crystal & system & method & remark & electric quadrupole interaction constant C_Q(⁶⁷Zn) [MHz] & EFG asymmetry parameter η \\
\hline
a-InGaZnO$_4$ at a low density of 5.53 g/cm³ & Zn atom (bonded to 4 O and 1 H; to 4 O without the defect; 2.02 Å from the defect) at interstitial H (charge -1; as H on metal; nearest metals Ga at 1.6 Å, Zn at 2.0 Å, Ga at 2.6 Å, Zn at 3.1 Å and In at 3.2 Å) & r2SCAN meta-GGA & such values missed their lab check; a learned potential made the glass; usually not the lowest form at this charge & -22.9 & 0.21 \\